At the golden-rule ionisation rates on PBE orbitals with energies matched to HSE06 level, 1.7 µm of In4AsP3, doped to 1e15 cm⁻³ shows an electrons' ionisation threshold of 3.53 eV. At the golden-rule ionisation rates on PBE orbitals with energies matched to HSE06 level, a 0.5-micron AlGaAs$_2$ layer with 5E16/cm³ doping shows an electrons' ionisation threshold of 3.28 eV. According to golden-rule ionisation rates on PBE orbitals with energies matched to HSE06, AlGaAsP (1.42 µm, 1e15 cm⁻³ doping) has an electrons' ionisation threshold of 3.58 eV. According to golden-rule ionisation rates on PBE orbitals with energies matched to HSE06, Al$_3$GaAs$_3$P (1.4 µm, 1e15 cm⁻³ doping) has an electrons' ionisation threshold of 3.50 eV.